Computed values

## corundum (aluminium oxide), Mg-N pair (Mg_Al–N_O)
hybrid DFT (HSE06) results
remark: Mg_Al–N_O(+4) can rearrange into a lower defect; Mg_Al–N_O(+4) may not be converged
transition level above valence band (+4/+3): 0.10 eV
transition level below conduction band (+4/+3): 8.00 eV

## GdV0.25Al0.75O3 in Pnma, random alloy
r²SCAN+U results
mean sizes of spin moments in atomic spheres (Gd): 6.86 μB
mean sizes of spin moments in atomic spheres (V): 1.47 μB

## Pt0.952Ti0.048Se2 in P-3m1, random alloy
r²SCAN+rVV10 results
mean nearest neighbour distances (Pt–Se): 2.51 Å
mean nearest neighbour distances (Ti–Se): 2.58 Å

## 2H delafossite copper(I) aluminate, substitutional Sm on the Cu site
r²SCAN with HSE06 band edges results
unpaired electrons outside 4f shells (charge +2): 0.00
unpaired electrons outside 4f shells (charge +1): 1
unpaired electrons outside 4f shells (charge 0): 2

## La2O9SiTi2(11-2) in C2/m, O-terminated, with O and 2 O beneath, from the bulk band edges
DFT (r2SCAN) results
ionization energy: 6.76 eV

## CuCdGaS3 in Cm, F on S's site, site 2a at 0.51 0 0.23, in the growth that favours it most
r²SCAN with HSE06 band edges results
formation energy with Fermi level at valence band top (charge +1): 0.37 eV
formation energy with Fermi level at valence band top (charge 0): 1.77 eV
formation energy with Fermi level at valence band top (charge -1): 3.16 eV

## MgIn2N2 in R-3m, (10-14) surface, ending in In over N
DFT (r2SCAN) results
outer atoms move out from slab middle (In): -0.12 Å

## CuHfS4Sc in Imma, substitutional N on the S site, 8h site at (0, 0.01, 0.25)
hybrid DFT (HSE06) results
transition level above valence band (0/-1): 0.01 eV
transition level below conduction band (0/-1): 0.89 eV

## InAlAs2 in R3m, In vacancy
hybrid DFT (HSE06) results
transition level above valence band (+3/+1): 0.21 eV
transition level below conduction band (+3/+1): 1.18 eV
transition level above valence band (+1/-1): 0.49 eV
transition level below conduction band (+1/-1): 0.89 eV

## GaS5ScSr2 in Cmc21, substitutional Li on the Sr site, Wyckoff site 4a, (x, y, z) = (0, 0.12, 0), atomic chemical potentials minimizing the defect formation energy
r²SCAN with HSE06 band edges results
remark: further charges may be stable
formation energy with Fermi level in mid gap: 0.62 eV

## baddeleyite-type hafnium dioxide, Sr-F pair (Sr_Hf–F_i)
DFT (r2SCAN) results
remark: Sr_Hf–F_i can rearrange into a lower defect
metastable transition level above valence band (-2/-3): 1.17 eV

## β-cupric pyrophosphate(11-1) in C2/m, O-terminated, with O beneath
DFT (r2SCAN) results
computed gap at face: 0.89 eV

## Sr2Fe2O5 in Ima2, (110) surface, ending in half a plane of Fe over SrO
r²SCAN+U results
surface energy: 1.20 J/m²

## Ba5Cr5O14 in P-3m1
DFT (r2SCAN) results
volume: 14.2 Å³ per atom

## BaNb2O6 (barium metaniobate) in Pbam, substitutional N on the O site, 4h site at (0.11, 0.8, 0.5)
r²SCAN with HSE06 band edges results
emission width at 300 K (electron capture at charge 0): 0.71 eV

## AuBi2Pd(10-11) in P-3m1, terminated by a half layer of Pd, with Bi beneath
DFT (r2SCAN) results
outer atoms move out from slab middle (Pd): -0.62 Å

## zinc orthosilicate-II, substitutional Al on the Zn site, optimal growth conditions for forming the defect
r²SCAN with HSE06 band edges results
formation energy with Fermi level at valence band top (charge +1): -2.82 eV
formation energy with Fermi level at valence band top (charge 0): 1.86 eV

## Ba2S4Ti in Pnma, Ti self-interstitial
hybrid DFT (HSE06) results
remark: From another starting structure this defect rearranged the whole cell, so a lower form exists, its energies are upper limits, and its levels may be wrong
transition level above valence band (+4/+3): 0.40 eV
transition level below conduction band (+4/+3): 2.56 eV
transition level above valence band (+3/+2): 1.13 eV
transition level below conduction band (+3/+2): 1.82 eV
transition level above valence band (+2/+1): 2.14 eV
transition level below conduction band (+2/+1): 0.82 eV

## NaCl-type indium(II) telluride(100), InTe-terminated, with InTe beneath
r²SCAN+rVV10 results
tensile surface stress averaged over directions: 1.7 N/m

## S5SnSr2(041) in P21212, terminated by 2 S (out of SnS5), with Sr4S3, 2 S, SnS3 (out of SnS5) and Sn beneath, from the bulk band edges
hybrid DFT (HSE06) results
ionization energy: 6.01 eV

## LaSeF in P63/mmc, interstitial F
r²SCAN with HSE06 band edges results
unpaired electrons (charge +1): 0.00
unpaired electrons (charge 0): 1
unpaired electrons (charge -1): 0.00

## α-gallium(III) nitride, Si-F pair (Si_Ga–F_i)
hybrid DFT (HSE06) results
net spin moment (charge 0): 0 μB

## NaPrTe2 in Fd-3m, interstitial H atom, optimal growth conditions for forming the defect
r²SCAN+rVV10 with HSE06 band edges results
formation energy with Fermi level at valence band top (charge +1): 1.04 eV
formation energy with Fermi level at valence band top (charge -1): 2.56 eV

## Ge2Y(010) in Cmcm, Ge-terminated, with Ge beneath and, on the other side, Y-terminated, with Ge beneath
DFT (r2SCAN) results
mean surface energy: 1.38 J/m²
mean tensile surface stress averaged over directions: 0.1 N/m